With r2SCAN molecular dynamics, we obtain for one impact of a neutral 8 eV He atom on bare W(100) surface (incident along the normal, on a line that passes 1.45 Å from W at the top and 1.35 Å from W 1.5 Å below the top, slab at 0 K) (remark: one trajectory, not a mean) a He projectile depth at deepest penetration (from the topmost host atom, positive downward) of 1.61 Å, a minimum projectile–W distance along the trajectory of 1.56 Å and a maximum E_recoil over all W atoms of the slab of 0.66 eV.